Calculated properties

Crystal & Space group & Case & Theory & Result \\
\hline
Be2BiBr & P3m1 & - & r²SCAN+D4 & lowest Γ-point phonon frequency excluding acoustic modes (imaginary reported as negative) -153.5 1/cm \\
BaCaSn2O6 & P4/mmm & - & MS2 & calculated minimum direct band gap 2.546 eV \\
Ca₂O₆TaTi & P4/mmm, no. 123 & - & DFT-PBEsol & calculated energy band gap 0.00 eV \\
Br₃ClNa₄ & Pm3̄m, no. 221 & at p = 2 GPa & GW (G₀W₀@PBEsol) & calculated minimum direct band gap 7.172 eV \\